Calculated properties

Al2Zn15Mg2 in #166 by r2SCAN meta-GGA → plasma frequency 5.45 eV, rms Fermi velocity 8.24 ×10⁵ m/s, resistivity times mean free path 15.0 ×10⁻¹⁶ Ω m², lowest plasma frequency 5.40 eV, highest plasma frequency 5.47 eV, resistivity times mean free path along best axis 14.5 ×10⁻¹⁶ Ω m²
InMn4Zr5 in #123 by r2SCAN meta-GGA → plasma frequency 3.31 eV, rms Fermi velocity 3.51 ×10⁵ m/s, resistivity times mean free path 17.1 ×10⁻¹⁶ Ω m², lowest plasma frequency 1.17 eV, highest plasma frequency 3.97 eV, resistivity times mean free path along best axis 12.1 ×10⁻¹⁶ Ω m²